{"formula": "monoclinic Nb2CrSe4", "sg": "C2/m", "xc": "PBE", "theoretical density [g/cc]": 6.65, "energy relative to competing phases [meV per atom]": 56, "E_coh per atom [eV per atom]": 4.83, "N(EF) [per eV per atom]": 0.41}
{"formula": "orthorhombic Ga7Pd4Y3", "sg": "Immm", "xc": "r²SCAN", "theoretical density [g/cc]": 7.78, "energy relative to competing phases [meV per atom]": 30, "E_coh per atom [eV per atom]": 4.27, "N(EF) [per eV per atom]": 0.43}
{"formula": "orthorhombic Re3B", "sg": "Cmcm", "xc": "PBE", "theoretical density [g/cc]": 18.89, "E_coh per atom [eV per atom]": 7.65, "N(EF) [per eV per atom]": 0.58, "measured": "density 19.4 g/cm³"}
{"formula": "rhombohedral Sn2Cu2Mg2Ba", "sg": "R-3m", "xc": "r²SCAN", "theoretical density [g/cc]": 5.43, "energy relative to competing phases [meV per atom]": 201, "E_coh per atom [eV per atom]": 3.04, "N(EF) [per eV per atom]": 0.36}
{"formula": "cubic BiAuCa2", "sg": "Fm-3m", "xc": "r²SCAN", "theoretical density [g/cc]": 7.42, "energy relative to competing phases [meV per atom]": 3, "E_coh per atom [eV per atom]": 3.40}
{"formula": "tetragonal MnCuKTe2", "sg": "I-4m2", "xc": "r²SCAN", "theoretical density [g/cc]": 4.95, "energy relative to competing phases [meV per atom]": -8, "E_coh per atom [eV per atom]": 3.23}
{"formula": "monoclinic CoSrF4", "sg": "C2/c", "xc": "PBE+U", "theoretical density [g/cc]": 4.18}
{"formula": "cubic Rh3Ru3Ni2Sc8", "sg": "Pm-3m", "xc": "r²SCAN", "theoretical density [g/cc]": 6.97, "energy relative to competing phases [meV per atom]": -2, "E_coh per atom [eV per atom]": 5.57, "N(EF) [per eV per atom]": 0.35}